oxygen vacancy (V_O) in amorphous InGaZnO<sub>4</sub> quenched at 270 K/ps, 168-atom sample no. 2, Fermi level at the conduction band minimum, against ½O2
functional: DD-PBE0
remark: a learned potential made the glass; not checked against measurements; corrected for the glass's own relaxation
lowest formation energy plus long-range migration barrier (charge +2): 4.48 eV

α-quartz SiO<sub>2</sub> in P3<sub>2</sub>21, Cu<sub>Si</sub> defect, charge -1, spin 1, about C2 symmetry, nucleus: Cu with 4 O at 1.81 to 1.82 Å, part of the defect and with the most spin
functional: r2SCAN on HSE06 geometries
remark: not checked against measurements
quadrupole coupling eQVzz/h of ⁶³Cu: -54.7 MHz

bare Ru(0001), reaction Hf(NEtMe)4 → Hf(NEtMe)3* + NEtMe* (Hf(NEtMe)4 = tetrakis(ethylmethylamido)hafnium) at a full inhibitor layer of 3-hexyne (bound by hexyne → C6H9* + ½ H2; 3.2 per nm²), less one molecule per cell,, 1.57 nm² cell
functional: rev-vdW-DF2//r2SCAN+rVV10
remark: not checked against measurements; a structure isn't fully relaxed; from a constrained structure, not a true saddle
transition-state energy (relative to the separated reactants): 1.94 eV
activation barrier (from the adsorbed state): 2.56 eV
shift of the transition-state energy by the inhibitor (inhibited less uninhibited surface, each at its best site): 4.26 eV

H-terminated Si(100)-(2×1) (one H per dimer atom), band of the antisymmetric B-Cl stretch of Cl bonded to B (one mode per cell) at the reacting site after the step Si-H* + BCl3 → Si-BCl2* + HCl, 1.2 nm² cell
functional: PBEsol
remark: not checked against measurements; the product may have lower forms; rough, from few k-points
infrared intensity (per cell, summed over both in-plane directions): 230 km/mol

HfO<sub>2</sub>:Si in the polar orthorhombic phase at 12.5% cation substitution, the dopants filling adjacent (100) cation planes in turn, stress-free, Hf28Si4O64 cell, single domain, axis 1 the long one and 3 along the polarization as counted from fluorite
functional: r2SCAN+rVV10
remark: not checked against measurements
piezoelectric constant d33: -1.8 pm/V
piezoelectric constant d31: -2.5 pm/V
piezoelectric constant d32: -1.7 pm/V
piezoelectric constant d15: -2.6 pm/V
piezoelectric constant d24: 8.4 pm/V
piezoelectric constant d33,f of a clamped film (along c): -3.12 pm/V

m-HfO<sub>2</sub>, Ta<sub>Hf</sub>–H<sub>i</sub> pair, charge 0, C1 symmetry, local vibrational mode: the highest of 3, mainly a stretch of Ta-H
functional: RPBE at r2SCAN's lattice
harmonic wavenumber: 1835 cm-1

free-standing (001) slab of tetragonal (P42/nmc) ZrO<sub>2</sub> with 6 cation layers, indexed on a 3.6 × 3.6 × 5.2 Å cell, with 1 HCl taken up on each face per 26 Å² cell
functional: one-shot HSE06 on r2SCAN+rVV10 orbitals and geometries
remark: not checked against measurements
energy of the crystal that it was cut from relative to the bulk monoclinic (P21/c) phase: 96.6 meV per cation

PdIn in Pm-3m
functional: r²SCAN
remark: not checked against measurements
product ρλ of resistivity and mean free path (constant mean free path): 9.05 ×10⁻¹⁶ Ω m²

thermal ALD of Mo on Mo(110) from MoCp(CO)2(NO), then H2, doses: 10 Pa for 2 s then 100 Pa for 10 s, with 5 s purges
functional: a mean-field microkinetic model on RPBE//rev-vdW-DF2 (worse than guessing on published processes)
remark: this model missed its lab check; the model has no sink for the precursor's carbon, so any that stays limits growth; no growth of Mo, with solid C favoured; that may be false, as this functional puts deposition too far uphill
net Mo growth per cycle (100 °C): 0.00 atoms/nm²
net Mo growth per cycle (200 °C): 0.00 atoms/nm²
net Mo growth per cycle (300 °C): 0.00 atoms/nm²

OSiO* dissociation to SiO* + O* at the (111) surface of rhodium
functional: harmonic transition-state theory on RPBE//rev-vdW-DF2
log10 of the forward rate constant in s⁻¹ (200 °C): 7.6
log10 of the forward rate constant in s⁻¹ (300 °C): 8.6
log10 of the forward rate constant in s⁻¹ (400 °C): 9.3
log10 of the backward rate constant in s⁻¹ (300 °C, per site at unit coverages): 6.5

gas-phase reaction [AlH2Me]2 → 2 AlH2Me
functional: a collision-limit estimate on PBE0-D3(BJ)
remark: not checked against measurements
log10 of an upper bound on the high-pressure rate constant in s⁻¹ (200 °C): 0.9
log10 of an upper bound on the high-pressure rate constant in s⁻¹ (300 °C): 3.8
log10 of an upper bound on the high-pressure rate constant in s⁻¹ (400 °C): 5.9

added Cu atom in a-TeO<sub>2</sub>, charge +2, Fermi level at mid-gap, mean over cells' lowest sites
functional: PBEsol on r2SCAN geometries
remark: not checked against measurements; a learned potential made the glass
solution energy (against bulk Cu): 0.85 eV
solution energy (against a free Cu atom): -3.22 eV